Simulation summary

beta-Ga2O3 in C2/m, #12, aluminum–zinc complex (Al_Ga–Zn_Ga), charge 0, spin 1/2, on the Ga site with 4 O at a mean 1.84 Å and the Ga site with 6 O at a mean 2.00 Å, about C1 symmetry, nucleus: Ga with 6 O at 1.93 to 2.09 Å, 3.43 Å from the atom with the most spin; DFT-HSE06 (remark: the isotropic part lacks core polarization); isotropic ⁶⁹Ga hyperfine coupling a -15.8 MHz; axial ⁶⁹Ga hyperfine coupling b (A∥ = a + 2b) 0.38 MHz
transition state for the gas-phase abstraction reaction SiCl(CH3)3 + OH → SiCl(CH2)(CH3)2 + H2O, doublet path; ωB97X-D3(BJ); magnitude of the imaginary frequency 1167 cm-1; total Hirshfeld charge on the first reactant's atoms 0.10 e; net spin population on the first reactant's atoms 0.39
amorphous oxide with a metal composition of In:Ga:Zn = 1:1:4, O atom (bonded to 2 Ga and 1 Zn; 3.22 Å from the defect) at an O vacancy (charge +2; the missing O was bonded to 1 Ga and 2 Zn; nearest metals Zn at 2.1 Å, Zn at 2.3 Å, Ga at 2.9 Å, Zn at 3.1 Å and Zn at 3.2 Å); DFT-r2SCAN (remark: such values missed their lab check; a learned potential made the glass); quadrupole coupling C_Q of ¹⁷O 4.03 MHz; field-gradient asymmetry η 0.66
TaSi2 in P6_222, #180, indium interstitial migration; DFT-r2SCAN (remark: not checked against measurements); migration barrier (along [001]) 2.09 eV; migration barrier (in all three dimensions) 2.38 eV; solution energy at the highest saddle (against bulk In) 7.85 eV
reaction Al(CH3CH(CH2)CH3)3* → Al(CH3CH(CH2)CH3)2* + CH3CH(CH2)CH3* on Al/Sc-terminated Al3Sc(111) precovered with 2.0 Me-amd per nm², 2.03 nm² cell, Me-amd: N,N'-dimethylacetamidinate; harmonic transition-state theory on RPBE//rev-vdW-DF2 (remark: the layer rearranges into a higher form than its reference, and a lower one may exist; may be too fast, as any rise to the separated fragments isn't counted; the reactant is unbound in this method, so this means little); log10 of the forward rate constant in s⁻¹ (200 °C) 2.6; log10 of the forward rate constant in s⁻¹ (300 °C) 4.2; log10 of the forward rate constant in s⁻¹ (400 °C) 5.3
the gas-phase protolysis Pt(CH2CHCH2)2 + HI → Pt(CH2CHCH2)I + CH3CHCH2; ωB97M-V//ωB97X-D3(BJ) (remark: this method missed its lab check on activation energies); transition-state enthalpy at 298 K (relative to the separated reactants, singlet path, step 2 of 2) 1.8 kJ/mol
β-Si3N4(0001) with respective NH2 and NH surface densities of 6.0 and 6.0 nm⁻², reaction N-H* + BMe3 → N-BMe2* + CH4 (first ligand exchange), 1.50 nm² cell; r²SCAN+rVV10; H-C distance at the transition state (a bond that the reaction forms) 1.38 Å; B-N distance at the transition state (a bond that the reaction forms) 1.60 Å; N-H distance at the transition state (a bond that the reaction breaks) 1.33 Å; B-C distance at the transition state (a bond that the reaction breaks) 1.89 Å; lower bound on the transition state's imaginary frequency 1361 cm-1
amorphous oxide with a metal composition of In:Ga:Zn = 1:3:6, O atom (bonded to 1 Ga and 2 Zn; to 1 Ga and 3 Zn without the defect; 2.61 Å from the defect) at an O vacancy holding one H (charge +1; as H on metal; the missing O was bonded to 1 Ga and 3 Zn; nearest metals Zn at 1.8 Å, Zn at 1.8 Å, Zn at 2.7 Å, Zn at 2.9 Å and Ga at 2.9 Å); DFT-r2SCAN (remark: not checked against measurements; a learned potential made the glass; includes a lasting rearrangement of the glass; without the cell's charged background, about 0.2 eV higher per unit of positive charge; with the core hole its sign may differ); initial-state O 1s binding-energy shift (relative to its element's mean in the defect-free film) -0.06 eV; initial-state O 1s binding-energy shift (relative to the same atom without the defect) -0.13 eV
monolayer SnSSe on monolayer PtSe2, Se-Sn-S from the bottom, in AbC AbC stacking, sites lettered from the bottom, anions in capitals, strained to a common lattice; DFT (LDA) (remark: not checked against measurements); valence band maximum relative to the vacuum above -5.712 eV; conduction band minimum relative to the vacuum above -5.497 eV
bare monoclinic ZrO2(-111), Ti atom (in Cl3Ti; bonded to 3 Cl, and to 2 O of the surface) of the adsorbed product of the step TiCl3* → TiCl2* + Cl* (earlier: TiCl4 dissociates at its bond to Cl), coverage 0.75 per nm²; HSE06 ΔSCF on r²SCAN+rVV10 geometries (remark: not checked against measurements; the product may have lower forms; less sure, as electrons probably drifted into a level that the hole pulls down; less sure for a transition metal in a compound); core-level Ti 2p3/2 binding-energy shift (relative to Ti bonded to 4 Cl in gaseous TiCl4) -1.91 eV
ordered GeSe0.25S0.75 in P-1, #2, substitutional nickel on the germanium site, an ordered alloy, on the 2i site with 3 S neighbours at a mean 2.44 Å; r²SCAN+rVV10; Bader charge of the Ni atom (defect charge 0) 0.75 e; Bader charge of the Ni atom (defect charge -1) 0.50 e; Bader charge of the Ni atom (defect charge -2) 0.26 e
rhombohedral MoS2, substitutional lead on the molybdenum site; DFT-HSE06; highest stable charge 0.00 e; lowest stable charge -2 e
monolayer In2SSe2 in the α-In2Se3 structure with atomic sequence S–In–Se–In–Se from bottom to top, relaxed from a polar start, fourfold metal below and sixfold above; HSE06 on r²SCAN+rVV10 geometries (remark: not checked against measurements; another form is lower than the polar one); out-of-plane 2D polarization (positive upward) -11.54 pC/m; electrostatic potential step (vacuum above minus below) -1.304 V
thermal ALD of Mo2N on Mo/N-terminated β-Mo2N(001) from Mo(CO)6, then NH3, doses: 10 Pa for 2 s then 100 Pa for 10 s, with 5 s purges; a mean-field microkinetic model on RPBE//rev-vdW-DF2 (worse than guessing on published processes) (remark: this model missed its lab check; the model lacks some of a nitride's states, so a lack of growth may be false; growth from the precursor alone may be false; the model has no sink for the precursor's carbon, so any that stays limits growth; saturation is unsure, as dense layers rebuild the surface; self-limited growth, off the film's composition, with solid Mo2C favoured; not yet steady); net Mo growth per cycle (100 °C) 0.30 atoms/nm²; net N growth per cycle (100 °C) 0.00 atoms/nm²
elementary step HCN* → CN* + H* on the Al/Cu-terminated θ-CuAl2(101) surface; rev-vdW-DF2 (remark: a much lower path may exist); C-H distance in the transition state (breaking bond) 1.49 Å; magnitude of the transition state's imaginary frequency (rigid slab) 941 cm-1; net Bader charge on the adsorbate in the transition state -0.89 e; zero-point correction to the forward barrier -0.20 eV
addition OsO4(g) + SiH2Cl2(g) → OsO3(SiH2ClO)Cl(g); transition-state theory with Eckart tunneling on PW6B95-D3(BJ)//ωB97X-D3(BJ) (remark: not checked against measurements; may be far slower at low pressure); log10 of the rate constant in cm³ molecule⁻¹ s⁻¹ (100 °C, high-pressure limit) -28.7; log10 of the rate constant in cm³ molecule⁻¹ s⁻¹ (200 °C, high-pressure limit) -25.6; log10 of the rate constant in cm³ molecule⁻¹ s⁻¹ (300 °C, high-pressure limit) -23.5; log10 of the rate constant in cm³ molecule⁻¹ s⁻¹ (400 °C, high-pressure limit) -22.1